Calculated properties

At the DFT-r2SCAN level, InAu3Sb [Pmmn] shows a calculated band-gap energy of 0.0 eV.

At the DFT-r2SCAN level, a Pt dopant on an Ag site (site 4 of 5) in Ag5Al7 [Pm] (1-in-10 replacement) shows a near-Fermi-level density of states (DOS, window half-width ≈ 0.4 eV) of 0.297 states/eV per atom.

At the TASK level, a neutral vacancy on the Ga sublattice (site 2 of 3) in ordered Ga0.75Al0.25N [R3m] (supercell size: 32 atoms) shows a net spin magnetic moment per cell of 3 μB and a highest spin moment of any atom of 0.624 μB.

At the DFT-r2SCAN level, a neutral Ga-on-Zn antisite defect in ZnGaNO [Pmc2_1] (32-atom cell, chemical potentials of the pure elements) shows a formation energy of 0.7 eV.

At the TM level, the (0001) surface of MnFe3 [P63/mmc] (9.7 Å film) (remark: doubtful: it includes the strain energy of another functional's geometry) shows an E_surf of 2.4 J/m2.

At the v2-sregTM level, In3Bi3Se3S5 [P1] shows a near-Fermi-level density of states (DOS, window half-width ≈ 0.4 eV) of 0.246 states/eV per atom.

According to MS1, the (101) surface of AgPbSeF [P4/nmm] (11.2 Å film) has a calculated band-gap energy of 1.2 eV.

At the DFT-HSE06 level, a double perovskite Ca2ScSbO6(0 1 0) slab (8.5 Å thick film) shows an E_surf of 1.4 J/m2.

At the DFT-r2SCAN level, CsAgF3 [Cmmm] shows a near-Fermi-level density of states (DOS, window half-width ≈ 0.4 eV) of 0.268 states/eV per atom.

According to DFT-PBEsol, a neutral Li-on-Mo antisite defect in layered LiMoO2 [R-3m] (supercell size: 28 atoms) has a near-Fermi-level density of states (DOS, window half-width ≈ 0.4 eV) of 0.209 states/eV per atom.

At the r2SCAN+rVV10 level, a Sb dopant on an As site in BaCuAs [I4_1md] (1-in-10 replacement) shows a ΔE_sub of 0.4 eV.

According to DFT-r2SCAN, a neutral O interstitial in Mg4La2IrCu [Amm2] (24-atom cell) has a near-Fermi-level density of states (DOS, window half-width ≈ 0.4 eV) of 0.524 states/eV per atom.

At the PBEsol+SOC level, a neutral vacancy on the Gd sublattice in CsGdS2 [P6_3/mmc] (supercell size: 32 atoms) (remark: doubtful: the run may have ended in a false, metastable or unconverged electronic or spin state) shows a net spin magnetic moment per cell of 45.7 μB.

According to DFT-r2SCAN, a Fe dopant on a Co site (4-fold site) in Hf2Co12Si7 [P-6] (1-in-24 replacement) has a cell length a of 8.928 angstrom, a c-axis length of 3.590 angstrom, an average bond length at the dopant site (4 nearest neighbors) of 2.346 angstrom and a volume change per atom of 1.487 %.

According to DFT-HSE06, Sb substituting for Se (site 2 of 5) in Cd6Zn2Se5Te3 [P3m1] (1 in 15) has a calculated occupied-unoccupied gap of 0.000 eV.

At the DFT-PBEsol level, Sb substituting for S (site 1 of 3) in Zn2SSe [Pm] (1 in 6) shows a ΔE_sub of 2.8 eV.